DFT results

RhAl in No. 221 by DFT (r2SCAN) -> mean Bader charge of Rh -2.08 e, mean Bader charge of Al 2.08 e